Simulation summary

Q: What does DFT (r2SCAN) give for the (101) facet of Sc3PdGa2 (P4/mmm) (12.6 Å thick film)?
A: The work function is 3.43 eV.

Task: estimate the DFT (r2SCAN) result for the (10-10) surface of NbMnAs (P-62m) (5.6 Å film) (remark: not the ground state).
Answer: work function 4.02 eV